| compound | system | theory | remark | energy of the heaped or upright form less the flat-lying form [eV] |
|---|---|---|---|---|
| Ni cluster of 6 atoms on β-Si3N4(10-10) carrying 4.5 NH2/nm² and 4.5 NH/nm² | unreacted with the surface | DFT-PBEsol | the same calculation in r2SCAN+rVV10 missed its lab check; an atom lies within the surface; the program warned about an electronic state; the flat form isn't level | -0.80 |
| Zn_6 cluster on monolayer WS2 | unreacted with the surface | DFT-PBEsol | the same calculation in r2SCAN+rVV10 missed its lab check; a larger cell may hold a lower, longer shape | 0.24 |
| a 2-atom Co cluster on α-cristobalite SiO2(101) with 2.4 OSiMe3 and 2.4 OH per nm² | unreacted with the surface | r2SCAN+rVV10 | this method missed its lab check; an atom lies within the surface; may include a change of the surface itself; rests on an intact structure that is metastable against reacting with the surface | 0.16 |
| a 6-atom Re cluster on monolayer 1T-PtSe2 | unreacted with the surface | r2SCAN+rVV10 | this method missed its lab check; rests on an intact structure that is metastable against reacting with the surface | -3.44 |
| antimony cluster (n = 5) on a bare RuAl(110) substrate | unreacted with the surface | RPBE | the same calculation in r2SCAN+rVV10 missed its lab check | 1.56 |
| Mg_5 cluster on the bare TiSi2(001) surface of the C54 phase | unreacted with the surface | DFT-PBEsol | the same calculation in r2SCAN+rVV10 missed its lab check; rests on an intact structure that is metastable against reacting with the surface; the thin slab distorts; the surface is metastable, as it has a lower form | 0.42 |
| palladium cluster (n = 4) on a bare NiAl(110) substrate | unreacted with the surface | RPBE | the same calculation in r2SCAN+rVV10 missed its lab check; a larger cell may hold a lower, longer shape | 1.46 |
| Fe6 cluster on Cu(111) | unreacted with the surface | RPBE | the same calculation in r2SCAN+rVV10 missed its lab check | -0.24 |
| cluster of 6 In atoms on adsorbate-free Si(100) in the p(2×2) buckled-dimer reconstruction | unreacted with the surface | rev-vdW-DF2 | the same calculation in r2SCAN+rVV10 missed its lab check; the flat form isn't level | 1.15 |
| a 5-atom Pd cluster on bare ZrN(100) | unreacted with the surface | RPBE | the same calculation in r2SCAN+rVV10 missed its lab check; the program warned about an electronic state | -0.36 |
| a 3-atom Pd cluster on TiN(111), with a full layer of O in the places of the next N | unreacted with the surface | RPBE | the same calculation in r2SCAN+rVV10 missed its lab check; an idealized termination | -0.17 |
| a 3-atom Zn cluster on monolayer 1T-SnS2 | unreacted with the surface | r2SCAN+rVV10 | this method missed its lab check; the flat form isn't level | 0.00 |